Crystal, Symmetry, System, Theory, Result
FeCo10B3, Fm-3m, interstitial He, DFT-r2SCAN, binding energy E_b of one inserted He atom -1.93 eV; volume occupied by a single inserted He atom 3.2 Å³; M_tot(host cell + one He atom) − M_tot(host cell) -0.43 μ_B
(101̄)-oriented Cu₂ZnSnSe₃S surface, "P1, triclinic", -, DFT-r2SCAN, surface formation energy 0.43 J m⁻²
CoZr₂O₅, "Cmcm, orthorhombic", -, r2SCAN+U, E_form -3.13 eV per atom
Fe₃Co, "P4/mmm, tetragonal", -, DFT-r2SCAN, crystal elongation from the Wulff construction 1.003; flatness of the Wulff polyhedron 1; weighted surface energy of the Wulff shape 2.75 J m⁻²; 5 nm particle formation energy 0.115 eV per atom; equilibrium morphology sphericity 0.98